compound; space group; theory; remark; mixing enthalpy with respect to C2221 Li2CdGeO4 and C2221 Li2CdSiO4 [meV/atom]
monoclinic Li4Cd2SiGeO8; C2; revTPSS; doubtful: it includes the strain energy of another functional's geometry; 1.064